First-principles data

Within TPSS, FeRh2Pd [P4mm] is found to have a net spin moment of 0.72 μ_B/atom.